DFT results

Co4AgCu [Amm2]
functional: r²SCAN
E_form: 0.25 eV/atom

FePtPd3Ni3 [#25]
functional: EAM (force field)
average volume per atom: 13.0 Å3/atom

Fe2Co9Cu [#123]
functional: mTASK
total magnetic moment per atom: 1.89 μB/atom

SrMgSb [#139]
functional: BEEF-vdW
average volume per atom: 30.3 Å3/atom